Al3 Ga1 P3 Sb1 in #8 / HSE06 / calculated energy gap: 1.03 eV
F6 Hf1 Hg1 in #225 / PET-MAD-S 1.6 (machine-learned potential) / lowest zone-center optical phonon frequency (negative if imaginary): -38.87 cm⁻¹